[MS0] trigonal As2 In3 N1 [P3m1], (10-10) plane strained biaxially by -1%: cell volume per atom = 23.7 Å3/atom
[HSE06 hybrid DFT] tetragonal Cd5 S1 Te4 [I-4]: cell volume per atom = 33.1 Å3/atom
[r2SCAN+SOC] Mg2Pb2SnS5 [R3m], at 2 GPa: cell volume per atom = 21.9 Å3/atom
[r2SCAN+SOC] orthorhombic calcium iridium carbide CaIr2C2 [Fddd]: cell volume per atom = 14.0 Å3/atom
[PET-OMat-S (machine-learned potential)] orthorhombic tin silicide SnSi7 [Pmm2], P = 0.5 GPa: cell volume per atom = 21.9 Å3/atom
[SOGGA] trigonal Au1 Ge1 Sb1 [P3m1]: cell volume per atom = 21.0 Å3/atom
[PET-OMat-S (machine-learned potential)] Hf3SnC [Pm-3m]: cell volume per atom = 18.4 Å3/atom
[GGA-PBEsol] cubic Ba4 Se1 Te3 [Pm-3m]: cell volume per atom = 40.3 Å3/atom